Relaxed structures from a DFT study of Ce on Al's site in YAl3N4 (Cm)

They can include metastable forms and reference structures, such as a clean host or a free molecule. Learned potentials proposed many of the starting structures, and made any amorphous part.

A periodic cell (Al53CeN72Y18, charge +1), relaxed in r2SCAN:
144
Lattice="-6.4205 -3.2708 -10.0826 -5.9223 -11.4476 0.0128 -11.8446 6.5415 0.0256" pbc="T T T"
Y -12.347 -8.196 -10.066
Y -12.338 -4.914 -10.058
Y -18.243 -3.253 -10.051
Y -12.324 -11.481 -10.036
Y -18.259 0.034 -10.037
Y -18.224 3.276 -9.986
N -12.184 -9.829 -8.716
N -18.099 -8.183 -8.734
N -12.209 -6.56 -8.722
N -18.098 -4.892 -8.717
N -12.197 -3.273 -8.721
N -18.122 -1.608 -8.706
N -15.433 -0.031 -8.651
N -12.198 -0.008 -8.738
N -12.174 -13.096 -8.608
N -15.443 -9.824 -8.588
N -21.367 -8.18 -8.579
N -9.513 -8.17 -8.601
N -15.454 -6.545 -8.601
N -21.337 -4.874 -8.626
N -9.559 -4.931 -8.639
N -15.453 -3.266 -8.604
N -9.557 -1.612 -8.646
N -18.111 1.647 -8.609
Al -10.474 -9.79 -7.985
Al -16.401 -8.183 -7.985
Al -10.512 -6.555 -7.986
Al -22.243 -6.465 -7.98
Al -16.4 -4.907 -7.974
Al -10.491 -3.268 -7.98
Al -16.41 -1.654 -7.974
Al -10.507 0.01 -7.993
Al -16.337 1.559 -8.001
Al -7.859 -4.955 -7.671
Al -7.856 -1.585 -7.676
Al -13.676 -9.805 -7.613
Al -19.575 -8.183 -7.62
Al -13.7 -6.544 -7.625
Al -19.578 -4.898 -7.617
Al -13.682 -3.268 -7.615
Al -19.599 -1.642 -7.59
Al -13.678 -0.011 -7.64
N -19.436 -6.547 -6.661
N -7.889 -3.269 -6.73
N -13.516 1.628 -6.672
N -13.538 -11.447 -6.617
N -13.557 -8.17 -6.635
N -7.626 -6.54 -6.622
N -13.584 -4.912 -6.641
N -19.485 -3.284 -6.607
N -13.585 -1.622 -6.629
N -10.85 -12.836 -6.131
N -11.046 -9.732 -6.12
N -16.956 -8.189 -6.118
N -11.054 -6.512 -6.118
N -16.97 -4.924 -6.107
N -11.134 -3.264 -6.132
N -16.987 -1.711 -6.11
N -11.041 -0.016 -6.121
N -16.789 1.396 -6.126
Al -11.913 -11.335 -5.602
Al -11.947 -8.136 -5.606
Al -17.831 -6.557 -5.624
Al -11.979 -4.91 -5.615
Al -17.869 -3.312 -5.582
Ce -5.967 -3.262 -5.621
Al -11.976 -1.621 -5.608
Al -17.845 -0.106 -5.582
Al -11.91 1.629 -5.636
Y -9.131 -9.802 -5.015
Y -15.04 -8.177 -5.017
Y -20.801 -6.486 -4.952
Y -9.131 -6.536 -5.015
Y -15.056 -4.907 -5.009
Y -9.284 -3.274 -4.996
Y -15.074 -1.65 -5.009
Y -9.117 -0.01 -5.019
Y -14.893 1.58 -4.975
N -8.973 -8.166 -3.67
N -14.923 -6.543 -3.664
N -8.975 -4.899 -3.668
N -14.904 -3.277 -3.657
N -8.969 -1.648 -3.671
N -8.995 1.632 -3.685
N -14.978 3.268 -3.677
N -8.956 -11.405 -3.629
N -12.246 -8.17 -3.566
N -18.198 -6.548 -3.567
N -6.306 -6.537 -3.561
N -12.236 -4.909 -3.563
N -12.222 -1.644 -3.56
N -14.892 -0.044 -3.629
N -6.314 -0.001 -3.574
N -12.276 1.633 -3.589
N -18.145 -3.269 -3.535
N -6.333 -3.273 -3.3
Al -7.269 -8.177 -2.927
Al -13.211 -6.54 -2.935
Al -19.096 -4.88 -2.873
Al -7.309 -4.922 -2.862
Al -13.195 -3.276 -2.931
Al -7.305 -1.624 -2.862
Al -13.183 -0.029 -2.91
Al -7.286 1.641 -2.946
Al -13.224 3.266 -2.921
Al -10.472 -8.175 -2.575
Al -16.41 -6.546 -2.564
Al -10.468 -4.918 -2.555
Al -10.462 -1.632 -2.559
Al -4.543 0.005 -2.577
Al -10.486 1.637 -2.586
Al -16.387 -3.271 -2.548
Al -4.529 -3.272 -2.49
Al -16.381 -0.003 -2.536
N -10.342 -9.805 -1.592
N -10.345 -6.552 -1.582
N -16.291 -4.914 -1.563
N -4.394 -4.926 -1.557
N -10.344 -3.273 -1.587
N -16.271 -1.642 -1.553
N -4.402 -1.608 -1.571
N -10.35 0.008 -1.599
N -10.372 3.265 -1.593
N -7.825 -8.179 -1.058
N -13.783 -6.546 -1.073
N -13.769 -3.277 -1.064
N -13.742 -0.003 -1.052
N -7.845 1.635 -1.088
N -13.765 3.273 -1.061
N -7.875 -4.928 -1.026
N -7.87 -1.617 -1.027
N -1.88 0.009 -1.04
Al -8.732 -9.806 -0.57
Al -14.655 -4.91 -0.568
Al -14.64 -1.628 -0.556
Al -2.803 -1.621 -0.564
Al -8.737 3.258 -0.588
Al -8.74 -6.561 -0.534
Al -8.742 -3.273 -0.535
Al -8.74 0.014 -0.548
Al -14.636 1.624 -0.521
Y -11.856 -6.548 0.013
Y -11.84 -3.262 0.025
Y -5.916 1.626 0.004

A periodic cell (Al53CeN72Y18, charge -1, atomic moments summing to 1.5 μB), relaxed in r2SCAN:
144
Lattice="-6.4205 -3.2708 -10.0826 -5.9223 -11.4476 0.0128 -11.8446 6.5415 0.0256" pbc="T T T"
Y -12.286 -1.656 -10.068
Y -12.306 -4.896 -10.048
Y -18.214 3.276 -10.007
N -12.204 -9.806 -8.756
N -12.179 -13.061 -8.678
N -18.118 -8.178 -8.734
N -12.218 -6.563 -8.732
N -9.576 -4.969 -8.695
N -21.332 -4.855 -8.677
N -18.099 -4.892 -8.726
N -12.137 -3.269 -8.689
N -18.121 -1.637 -8.725
N -9.575 -1.563 -8.718
N -15.42 -0.054 -8.686
N -12.203 0.002 -8.746
N -18.106 1.628 -8.661
N -15.462 -9.802 -8.617
N -21.379 -8.18 -8.633
N -9.52 -8.179 -8.625
N -15.46 -6.54 -8.605
N -15.434 -3.274 -8.606
Al -10.494 -9.782 -8.018
Al -16.418 -8.175 -7.991
Al -10.512 -6.56 -8.01
Al -22.262 -6.43 -8.001
Al -16.402 -4.908 -7.983
Al -10.381 -3.263 -7.955
Al -16.412 -1.671 -7.989
Al -10.505 0.026 -8.008
Al -16.347 1.529 -8.007
Al -7.867 -4.961 -7.732
Al -7.867 -1.572 -7.744
Al -13.692 -9.783 -7.646
Al -19.616 -8.184 -7.625
Al -13.702 -6.533 -7.635
Al -19.593 -4.901 -7.633
Al -13.649 -3.263 -7.617
Al -19.612 -1.659 -7.619
Al -13.679 -0.013 -7.644
N -8.03 -3.263 -6.932
N -13.575 -11.42 -6.671
N -7.656 -6.561 -6.676
N -19.431 -6.541 -6.673
N -13.508 1.621 -6.68
N -13.575 -8.153 -6.648
N -13.562 -4.903 -6.646
N -19.501 -3.295 -6.623
N -13.565 -1.626 -6.631
N -10.835 -12.685 -6.211
N -11.077 -9.684 -6.16
N -16.771 1.244 -6.195
N -16.96 -8.191 -6.123
N -11.049 -6.495 -6.133
N -16.968 -4.938 -6.118
N -11.082 -3.254 -6.096
N -17.005 -1.76 -6.134
N -11.025 -0.012 -6.128
Al -11.931 -11.311 -5.667
Ce -5.947 -3.26 -5.666
Al -11.955 -8.108 -5.627
Al -17.842 -6.561 -5.623
Al -11.952 -4.886 -5.615
Al -17.884 -3.335 -5.596
Al -11.95 -1.623 -5.603
Al -17.861 -0.129 -5.641
Al -11.914 1.622 -5.636
Y -9.171 -9.852 -5.051
Y -15.045 -8.179 -5.022
Y -20.867 -6.557 -5.012
Y -9.12 -6.536 -5.037
Y -15.048 -4.886 -5.03
Y -9.161 -3.269 -5.031
Y -15.093 -1.594 -5.045
Y -9.095 -0.024 -5.024
Y -14.957 1.658 -5.032
N -8.959 -11.448 -3.663
N -8.986 -8.193 -3.717
N -14.912 -6.529 -3.691
N -8.994 -4.906 -3.676
N -14.91 -3.24 -3.697
N -8.977 -1.651 -3.656
N -14.9 0.005 -3.663
N -8.976 1.625 -3.696
N -12.249 -8.16 -3.587
N -18.164 -6.554 -3.569
N -6.324 -6.552 -3.578
N -12.246 -4.894 -3.571
N -18.154 -3.283 -3.555
N -12.227 -1.625 -3.563
N -6.316 0.005 -3.591
N -12.239 1.635 -3.589
N -14.925 3.271 -3.609
N -6.327 -3.281 -3.213
Al -7.283 -8.184 -2.965
Al -13.205 -6.53 -2.952
Al -13.207 -3.254 -2.954
Al -7.266 1.631 -2.954
Al -19.108 -4.905 -2.905
Al -7.313 -4.907 -2.884
Al -7.292 -1.647 -2.865
Al -13.199 0 -2.942
Al -13.206 3.265 -2.915
Al -10.474 -8.178 -2.607
Al -16.396 -6.543 -2.584
Al -10.477 -4.906 -2.573
Al -16.39 -3.266 -2.58
Al -10.469 -1.631 -2.57
Al -16.385 0.012 -2.57
Al -4.54 -0.01 -2.607
Al -10.468 1.632 -2.6
Al -4.527 -3.272 -2.493
N -10.343 -9.809 -1.631
N -10.362 -6.556 -1.605
N -16.281 -4.907 -1.595
N -4.383 -4.937 -1.556
N -10.355 -3.267 -1.583
N -16.265 -1.636 -1.592
N -4.393 -1.6 -1.572
N -10.33 0.014 -1.598
N -10.334 3.265 -1.619
N -7.84 -8.172 -1.099
N -13.774 -6.542 -1.094
N -13.772 -3.271 -1.094
N -13.739 0.001 -1.081
N -1.876 0.011 -1.064
N -7.805 1.629 -1.089
N -7.901 -4.93 -1.04
N -7.854 -1.615 -1.013
N -13.732 3.268 -1.043
Al -8.733 -9.802 -0.606
Al -8.756 -6.557 -0.561
Al -14.658 -4.907 -0.582
Al -14.643 -1.62 -0.588
Al -2.791 -1.63 -0.581
Al -8.721 0.014 -0.551
Al -8.71 3.249 -0.601
Al -8.744 -3.265 -0.543
Al -14.629 1.626 -0.534
Y -5.912 -8.183 -0.007
Y -11.857 -6.54 0.006
Y -5.941 -4.901 -0.024
Y -11.86 -3.263 0.019
Y -11.826 0.003 0.003
Y -11.799 3.282 0.023

A periodic cell (Al53CeN72Y18, atomic moments summing to 0.9 μB), relaxed in r2SCAN with forces of up to 0.22 eV/Å left:
144
Lattice="-6.4205 -3.2708 -10.0826 -5.9223 -11.4476 0.0128 -11.8446 6.5415 0.0256" pbc="T T T"
Y -12.327 -11.477 -10.057
Y -12.326 -4.912 -10.061
Y -18.241 0.031 -10.041
Y -18.218 3.279 -9.994
N -12.195 -9.818 -8.738
N -18.104 -8.182 -8.74
N -12.219 -6.563 -8.73
N -18.104 -4.894 -8.72
N -9.579 -4.948 -8.672
N -12.184 -3.274 -8.715
N -18.126 -1.618 -8.715
N -9.58 -1.593 -8.685
N -15.438 -0.038 -8.67
N -12.208 -0.002 -8.74
N -12.188 -13.085 -8.635
N -15.455 -9.818 -8.601
N -21.369 -8.178 -8.6
N -9.517 -8.174 -8.613
N -15.463 -6.543 -8.605
N -21.341 -4.866 -8.649
N -15.452 -3.268 -8.606
N -18.122 1.646 -8.627
Al -10.485 -9.786 -8.001
Al -16.408 -8.181 -7.989
Al -10.516 -6.558 -8.002
Al -22.261 -6.453 -7.983
Al -16.405 -4.907 -7.977
Al -10.458 -3.268 -7.973
Al -16.415 -1.66 -7.982
Al -10.512 0.014 -8.002
Al -16.351 1.552 -8
Al -7.88 -4.947 -7.695
Al -7.877 -1.589 -7.704
Al -13.681 -9.798 -7.628
Al -19.586 -8.183 -7.629
Al -13.708 -6.54 -7.635
Al -19.591 -4.903 -7.624
Al -13.675 -3.264 -7.618
Al -19.606 -1.647 -7.6
Al -13.691 -0.006 -7.646
N -8.009 -3.265 -6.806
N -19.438 -6.55 -6.665
N -13.514 1.63 -6.676
N -13.557 -11.438 -6.646
N -13.566 -8.163 -6.645
N -7.64 -6.544 -6.648
N -13.588 -4.911 -6.646
N -19.497 -3.29 -6.614
N -13.592 -1.617 -6.632
N -10.823 -12.776 -6.166
N -16.754 1.335 -6.157
N -11.065 -9.716 -6.14
N -16.955 -8.19 -6.122
N -11.055 -6.505 -6.13
N -16.975 -4.93 -6.113
N -11.154 -3.259 -6.132
N -17.004 -1.728 -6.123
N -11.037 -0.014 -6.126
Al -11.916 -11.343 -5.64
Al -11.952 -8.127 -5.619
Al -17.839 -6.561 -5.625
Al -11.982 -4.906 -5.621
Al -17.881 -3.321 -5.589
Ce -6 -3.265 -5.615
Al -11.981 -1.615 -5.61
Al -17.844 -0.098 -5.617
Al -11.912 1.628 -5.638
Y -9.155 -9.819 -5.032
Y -15.04 -8.177 -5.021
Y -20.824 -6.5 -4.965
Y -9.126 -6.533 -5.03
Y -15.063 -4.901 -5.019
Y -9.299 -3.273 -5.008
Y -15.095 -1.628 -5.024
Y -9.105 -0.015 -5.025
Y -14.909 1.599 -4.985
N -8.977 -8.175 -3.692
N -14.917 -6.537 -3.676
N -8.978 -4.9 -3.677
N -14.902 -3.263 -3.676
N -8.964 -1.65 -3.671
N -8.985 1.63 -3.691
N -14.954 3.269 -3.654
N -8.953 -11.412 -3.641
N -12.246 -8.165 -3.578
N -18.181 -6.548 -3.566
N -6.308 -6.541 -3.566
N -12.239 -4.906 -3.569
N -12.218 -1.639 -3.562
N -14.889 -0.033 -3.639
N -6.311 0.002 -3.579
N -12.257 1.634 -3.589
N -18.144 -3.274 -3.543
N -6.333 -3.276 -3.22
Al -7.275 1.635 -2.951
Al -7.271 -8.177 -2.947
Al -13.208 -6.538 -2.942
Al -19.097 -4.885 -2.884
Al -7.311 -4.911 -2.864
Al -13.197 -3.269 -2.941
Al -7.297 -1.635 -2.856
Al -13.183 -0.02 -2.921
Al -13.218 3.266 -2.92
Al -10.472 -8.178 -2.591
Al -16.402 -6.543 -2.571
Al -10.465 -4.915 -2.564
Al -16.383 -3.266 -2.562
Al -10.456 -1.63 -2.565
Al -4.542 0 -2.589
Al -10.476 1.637 -2.592
Al -4.528 -3.271 -2.49
Al -16.38 0.003 -2.547
N -10.339 -9.805 -1.61
N -10.351 -6.555 -1.595
N -16.284 -4.909 -1.576
N -4.38 -4.932 -1.555
N -10.347 -3.271 -1.589
N -16.267 -1.64 -1.567
N -4.389 -1.601 -1.572
N -10.341 0.011 -1.602
N -10.358 3.267 -1.604
N -7.831 -8.174 -1.077
N -13.778 -6.543 -1.082
N -13.769 -3.273 -1.076
N -13.733 -0.005 -1.062
N -7.83 1.635 -1.089
N -13.746 3.269 -1.054
N -7.891 -4.931 -1.027
N -7.871 -1.613 -1.017
N -1.874 0.011 -1.048
Al -8.729 -9.803 -0.586
Al -14.655 -4.908 -0.57
Al -14.642 -1.625 -0.566
Al -2.792 -1.624 -0.572
Al -8.727 3.257 -0.594
Al -8.747 -6.561 -0.544
Al -8.744 -3.27 -0.537
Al -8.734 0.018 -0.548
Al -14.627 1.622 -0.527
Y -11.857 -6.549 0.004
Y -5.933 -4.913 -0.008
Y -11.844 -3.26 0.019
Y -11.819 0.013 0.022
Y -5.897 1.626 0.005

A periodic cell (Al26CeN36Y9, net moment 1 μB), relaxed in HSE06:
72
Lattice="0 -9.8123 0 9.1326 0 5.0285 -8.6343 -4.9061 5.0669" pbc="T T T"
Y 0.059 -9.806 0.049
N 0.163 -4.9 1.299
N 0.149 -8.167 1.402
N 0.152 -1.631 1.406
Al 1.877 -4.901 2.028
Al 1.926 -8.094 2.053
Al 1.929 -1.708 2.054
Al -1.47 -8.144 2.345
Al -1.47 -1.66 2.346
Al -1.309 -4.902 2.434
N -1.623 -9.808 3.233
N 4.758 -8.182 3.357
N -1.215 -6.558 3.402
N 4.715 -4.903 3.431
N -1.212 -3.246 3.404
N 4.759 -1.623 3.356
N -4.741 -9.805 3.911
N 1.54 -7.914 3.895
N 1.264 -4.904 3.881
N 1.544 -1.893 3.899
N -4.586 -6.527 3.969
N 7.194 -6.548 3.985
N -4.585 -3.27 3.969
N 7.195 -3.249 3.985
Al 6.34 -8.181 4.41
Al 0.434 -6.494 4.406
Al 0.439 -3.315 4.406
Al 6.341 -1.616 4.409
Al -5.526 -11.471 4.459
Ce 0.398 -9.807 4.49
Al -5.526 -8.14 4.459
Al -5.497 -4.899 4.469
Al 6.32 -4.898 4.481
Y -2.883 -9.808 5.028
Y 3.159 -4.904 4.991
Y -8.626 -8.149 5.063
Y 3.386 -8.13 5.069
Y -2.653 -6.547 5.057
Y -2.653 -3.256 5.057
Y 3.392 -1.679 5.07
N -2.521 -11.409 6.376
N 3.294 -9.81 6.362
N -2.521 -8.206 6.376
N 5.929 -8.133 6.398
N 3.356 -6.479 6.394
N -2.527 -4.901 6.376
N 3.356 -3.329 6.395
N 5.929 -1.668 6.398
N -5.762 -11.416 6.459
N -5.76 -8.199 6.459
N 0.11 -6.543 6.494
N -5.812 -4.901 6.5
N 6.053 -4.9 6.505
N 0.109 -3.254 6.492
N 0.106 -9.806 6.873
Al 5.065 -9.807 7.122
Al 5.052 -6.488 7.122
Al -0.83 -4.9 7.132
Al 5.052 -3.314 7.122
Al -0.865 -11.43 7.218
Al -0.864 -8.18 7.216
Al -4.007 -11.44 7.491
Al -4.006 -8.179 7.49
Al 1.875 -6.524 7.488
Al -4.032 -4.903 7.459
Al 1.874 -3.281 7.488
Al 1.911 -9.808 7.593
N 2.008 -11.495 8.508
N 2.008 -8.122 8.509
N 2.001 -4.902 8.5
N -1.365 -4.898 9.017
Y 0.506 -11.463 10.09

A periodic cell (Al26CeN36Y9, charge -1, net moment 2 μB), relaxed in HSE06 with forces of up to 0.14 eV/Å left:
72
Lattice="0 -9.8123 0 9.1326 0 5.0285 -8.6343 -4.9061 5.0669" pbc="T T T"
Y 0.054 -9.81 0.071
N 0.136 -4.903 1.303
N 0.153 -8.145 1.387
N 0.163 -1.654 1.404
Al 1.849 -4.909 2.045
Al 1.913 -8.082 2.071
Al 1.929 -1.73 2.075
Al -1.464 -8.126 2.33
Al -1.464 -1.678 2.33
Al -1.347 -4.905 2.433
N -1.627 -9.806 3.122
N 4.742 -8.173 3.369
N -1.262 -6.548 3.413
N -1.254 -3.257 3.408
N 4.753 -1.642 3.358
N 4.696 -4.903 3.451
N 1.489 -7.843 3.889
N 1.222 -4.911 3.892
N 1.527 -1.994 3.901
N -4.648 -9.811 3.983
N -4.599 -6.529 3.965
N 7.187 -6.548 3.985
N -4.592 -3.277 3.97
N 7.195 -3.261 3.988
Al 6.323 -8.176 4.424
Al 0.388 -6.483 4.414
Al 0.396 -3.339 4.415
Al 6.33 -1.632 4.415
Al -5.495 -11.459 4.482
Ce 0.483 -9.839 4.463
Al -5.493 -8.163 4.482
Al -5.511 -4.903 4.47
Al 6.303 -4.905 4.488
Y -2.737 -9.818 5.021
Y 3.123 -4.901 4.992
Y -2.674 -13.074 5.078
Y 3.335 -8.191 5.055
Y -2.686 -6.551 5.081
Y 3.37 -1.623 5.064
N -2.542 -11.419 6.399
N -2.528 -8.214 6.393
N 5.939 -8.111 6.394
N 3.333 -6.497 6.378
N -2.551 -4.906 6.403
N 3.336 -3.316 6.385
N 5.94 -1.694 6.391
N -5.774 -11.413 6.474
N 3.379 -9.811 6.461
N -5.769 -8.213 6.47
N 0.093 -6.547 6.526
N -5.829 -4.905 6.484
N 6.027 -4.905 6.5
N 0.091 -3.266 6.518
N 0.132 -9.813 6.895
Al 5.028 -6.501 7.109
Al 5.031 -3.312 7.115
Al -0.871 -11.426 7.212
Al 5.149 -9.805 7.168
Al -0.86 -8.196 7.216
Al -0.848 -4.907 7.158
Al -4.029 -11.43 7.504
Al -4.02 -8.197 7.501
Al 1.877 -6.531 7.496
Al -4.076 -4.905 7.488
Al 1.876 -3.276 7.495
Al 1.942 -9.811 7.605
N 2.038 -11.493 8.529
N 2.037 -8.129 8.532
N 1.986 -4.903 8.505
N -1.377 -4.903 9.039
Y 0.504 -11.455 10.074
Y 0.511 -8.157 10.083

A periodic cell (Al26CeN36Y9, charge -3, net moment 2 μB), relaxed in HSE06 with forces of up to 0.16 eV/Å left:
72
Lattice="0 -9.8123 0 9.1326 0 5.0285 -8.6343 -4.9061 5.0669" pbc="T T T"
Y 0.021 -9.813 0.104
N 0.13 -4.903 1.23
N 0.172 -8.149 1.415
N 0.165 -1.679 1.398
Al 1.809 -4.905 2.039
Al 1.942 -8.074 2.078
Al 1.927 -1.752 2.074
Al -1.501 -8.093 2.285
Al -1.386 -4.902 2.338
Al -1.495 -1.726 2.29
N -1.812 -9.814 2.875
N -1.296 -6.501 3.292
N -1.297 -3.314 3.309
N 4.72 -8.182 3.378
N 4.712 -1.626 3.385
N 4.622 -4.907 3.505
N 1.568 -7.808 3.888
N 1.136 -4.913 3.87
N 1.559 -2.027 3.875
N 7.224 -9.808 4
N -4.548 -6.531 3.994
N 7.198 -6.531 3.97
N -4.551 -3.277 3.992
N 7.183 -3.278 3.965
N -4.54 -9.814 4.066
Al 0.337 -6.535 4.332
Ce 0.464 -9.799 4.385
Al 6.309 -8.148 4.408
Al 0.339 -3.285 4.356
Al 6.301 -1.66 4.413
Al -5.434 -11.435 4.506
Al -5.428 -8.189 4.509
Al -5.465 -4.904 4.514
Al 6.27 -4.904 4.475
Y -2.533 -9.816 5.029
Y 3.02 -4.907 5.008
Y -2.598 -13.014 5.081
Y 3.35 -11.413 5.114
Y 3.382 -8.205 5.129
Y -2.589 -6.603 5.079
N 5.919 -8.04 6.339
N 5.923 -1.772 6.343
N 3.312 -6.475 6.417
N -2.541 -4.903 6.381
N 3.308 -3.33 6.41
N -5.797 -11.407 6.477
N -2.612 -11.397 6.474
N -5.795 -8.224 6.478
N -2.619 -8.223 6.47
N -5.817 -4.91 6.507
N 5.989 -4.903 6.458
N 3.516 -9.814 6.554
N 0.094 -6.518 6.635
N 0.091 -3.287 6.598
N 0.172 -9.804 6.873
Al 5.025 -6.478 7.113
Al 5.019 -3.325 7.108
Al -0.874 -11.418 7.162
Al 5.308 -9.818 7.227
Al -0.88 -8.191 7.157
Al -0.858 -4.905 7.197
Al -4.085 -11.418 7.53
Al -4.088 -8.204 7.531
Al 1.876 -6.523 7.548
Al -4.058 -4.908 7.484
Al 1.876 -3.284 7.542
Al 1.995 -9.809 7.598
N 2.087 -11.479 8.544
N 2.099 -8.143 8.548
N 2.012 -4.9 8.584
Y 0.52 -11.478 10.049
Y 0.514 -8.154 10.027

A periodic cell (Al26CeN36Y9, charge -2, net moment 3 μB), relaxed in HSE06 with forces of up to 0.13 eV/Å left:
72
Lattice="0 -9.8123 0 9.1326 0 5.0285 -8.6343 -4.9061 5.0669" pbc="T T T"
Y 0.023 -9.811 0.113
N 0.14 -4.905 1.242
N 0.168 -8.154 1.434
N 0.17 -1.658 1.438
Al 1.822 -4.905 2.039
Al 1.944 -8.075 2.08
Al 1.946 -1.738 2.082
Al -1.514 -8.093 2.29
Al -1.516 -1.72 2.289
Al -1.347 -4.905 2.378
N -1.827 -9.813 2.907
N -1.264 -6.52 3.331
N -1.264 -3.29 3.333
N 4.716 -8.19 3.378
N 4.718 -1.62 3.376
N 4.644 -4.905 3.508
N 1.58 -7.856 3.917
N 1.166 -4.907 3.873
N 1.587 -1.962 3.92
N -4.601 -9.812 4.004
N -4.554 -6.531 4
N 7.202 -6.539 3.967
N -4.554 -3.279 4
N 7.202 -3.272 3.969
Ce 0.371 -9.819 4.245
Al 6.315 -8.157 4.396
Al 0.372 -6.532 4.392
Al 0.374 -3.285 4.394
Al 6.316 -1.655 4.394
Al -5.456 -11.442 4.493
Al -5.455 -8.181 4.492
Al -5.473 -4.905 4.513
Al 6.294 -4.905 4.481
Y -2.621 -9.809 5.05
Y 3.047 -4.905 5.007
Y -2.601 -13.023 5.083
Y 3.397 -8.141 5.143
Y -2.6 -6.603 5.082
Y 3.404 -1.671 5.144
N 5.898 -8.052 6.34
N 5.897 -1.759 6.339
N 3.33 -6.455 6.434
N -2.532 -4.907 6.377
N 3.329 -3.357 6.435
N -5.795 -11.405 6.481
N -2.61 -11.405 6.469
N 3.41 -9.812 6.461
N -5.794 -8.219 6.479
N -2.61 -8.218 6.47
N -5.809 -4.906 6.52
N 6.024 -4.906 6.484
N 0.1 -6.523 6.561
N 0.098 -3.289 6.557
N 0.158 -9.811 6.849
Al 5.039 -6.468 7.13
Al 5.039 -3.344 7.131
Al -0.87 -11.411 7.153
Al 5.264 -9.811 7.207
Al -0.869 -8.212 7.153
Al -0.846 -4.906 7.173
Al -4.079 -11.422 7.53
Al -4.078 -8.201 7.53
Al 1.869 -6.52 7.537
Al -4.038 -4.906 7.471
Al 1.868 -3.289 7.537
Al 1.943 -9.811 7.589
N 2.068 -11.485 8.534
N 2.07 -8.136 8.533
N 1.997 -4.904 8.58
N -1.395 -4.905 9.051
Y 0.517 -11.48 10.057
Y 0.519 -8.142 10.056

A periodic cell (Al26CeN36Y9, net moment 1 μB), relaxed in DD-RSH-CAM with forces of up to 0.14 eV/Å left:
72
Lattice="0 -9.8123 0 9.1326 0 5.0285 -8.6343 -4.9061 5.0669" pbc="T T T"
Y 0.06 -9.807 0.046
N 0.161 -4.902 1.298
N 0.148 -8.169 1.399
N 0.149 -1.633 1.4
Al 1.873 -4.9 2.027
Al 1.924 -8.092 2.054
Al 1.924 -1.709 2.054
Al -1.467 -8.148 2.346
Al -1.468 -1.661 2.346
Al -1.31 -4.904 2.432
N -1.614 -9.811 3.235
N 4.764 -8.181 3.358
N -1.214 -6.559 3.402
N 4.718 -4.903 3.43
N -1.214 -3.25 3.401
N 4.764 -1.624 3.357
N -4.742 -9.805 3.91
N 1.543 -7.906 3.893
N 1.263 -4.901 3.88
N 1.543 -1.897 3.893
N -4.586 -6.527 3.967
N 7.193 -6.549 3.987
N -4.585 -3.269 3.967
N 7.193 -3.248 3.987
Al 6.341 -8.181 4.41
Al 0.437 -6.49 4.397
Al 0.438 -3.313 4.397
Al 6.34 -1.616 4.409
Al -5.527 -11.471 4.459
Ce 0.4 -9.809 4.51
Al -5.527 -8.139 4.458
Al -5.496 -4.899 4.466
Al 6.318 -4.899 4.479
Y -2.887 -9.807 5.023
Y 3.159 -4.902 4.99
Y 3.386 -8.13 5.065
Y -2.653 -6.546 5.055
Y -2.653 -3.256 5.055
Y 3.388 -1.677 5.065
N -2.52 -11.407 6.373
N 3.288 -9.809 6.36
N -2.52 -8.208 6.372
N 5.928 -8.134 6.402
N 3.355 -6.479 6.39
N -2.528 -4.901 6.374
N 3.354 -3.325 6.391
N 5.928 -1.666 6.402
N -5.764 -11.416 6.46
N -5.762 -8.198 6.459
N 0.11 -6.545 6.499
N -5.81 -4.901 6.502
N 6.048 -4.901 6.507
N 0.109 -3.254 6.498
N 0.106 -9.806 6.891
Al 5.057 -9.807 7.12
Al 5.047 -6.488 7.12
Al -0.833 -4.899 7.132
Al 5.048 -3.313 7.12
Al -0.869 -11.43 7.223
Al -0.869 -8.181 7.223
Al -4.002 -11.439 7.49
Al -4.001 -8.179 7.49
Al 1.881 -6.524 7.49
Al -4.026 -4.903 7.461
Al 1.88 -3.281 7.489
Al 1.915 -9.809 7.6
N 2.012 -11.496 8.511
N 2.012 -8.121 8.512
N 2.006 -4.902 8.5
N -1.367 -4.898 9.017
Y 0.506 -11.464 10.09
Y 0.506 -8.153 10.09

A periodic cell (Al26CeN36Y9, charge -1, net moment 2 μB), relaxed in DD-RSH-CAM with forces of up to 0.18 eV/Å left:
72
Lattice="0 -9.8123 0 9.1326 0 5.0285 -8.6343 -4.9061 5.0669" pbc="T T T"
Y 0.052 -9.812 0.067
N 0.14 -4.906 1.311
N 0.15 -8.142 1.376
N 0.159 -1.66 1.396
Al 1.854 -4.907 2.045
Al 1.907 -8.077 2.064
Al 1.92 -1.736 2.073
Al -1.456 -8.132 2.333
Al -1.457 -1.671 2.339
Al -1.347 -4.906 2.43
N -1.599 -9.804 3.141
N 4.752 -8.172 3.367
N -1.257 -6.548 3.414
N 4.71 -4.907 3.443
N -1.251 -3.261 3.412
N 4.765 -1.649 3.359
N 1.488 -7.834 3.88
N 1.232 -4.911 3.891
N 1.516 -2 3.894
N -4.663 -9.809 3.971
N -4.598 -6.53 3.966
N 7.184 -6.549 3.989
N -4.594 -3.279 3.969
N 7.193 -3.26 3.993
Al 6.322 -8.175 4.43
Al 0.395 -6.474 4.399
Al 0.399 -3.347 4.403
Al 6.331 -1.634 4.425
Al -5.499 -11.462 4.481
Ce 0.5 -9.834 4.487
Al -5.503 -8.159 4.481
Al -5.513 -4.905 4.469
Al 6.306 -4.903 4.492
Y -2.745 -9.818 5.014
Y 3.34 -8.182 5.04
Y 3.133 -4.9 4.991
Y 3.37 -1.629 5.043
Y -2.682 -13.079 5.073
Y -2.687 -6.544 5.071
N -2.534 -11.421 6.391
N 3.361 -9.81 6.444
N -2.523 -8.21 6.381
N 5.94 -8.118 6.405
N 3.332 -6.497 6.376
N -2.558 -4.906 6.403
N 3.337 -3.311 6.383
N 5.943 -1.687 6.404
N -5.772 -11.412 6.471
N -5.766 -8.214 6.471
N 0.088 -6.542 6.531
N -5.834 -4.905 6.486
N 6.021 -4.904 6.503
N 0.087 -3.266 6.529
N 0.129 -9.811 6.927
Al 5.024 -6.504 7.111
Al 5.028 -3.304 7.115
Al -0.877 -11.427 7.223
Al 5.119 -9.806 7.153
Al -0.87 -8.191 7.227
Al -0.861 -4.904 7.166
Al -4.018 -11.433 7.5
Al -4.008 -8.199 7.492
Al 1.882 -6.532 7.497
Al -4.079 -4.909 7.494
Al 1.882 -3.279 7.497
Al 1.948 -9.812 7.617
N 2.039 -11.496 8.53
N 2.035 -8.128 8.531
N 1.989 -4.905 8.505
N -1.383 -4.903 9.047
Y 0.506 -11.449 10.069
Y 0.51 -8.166 10.083
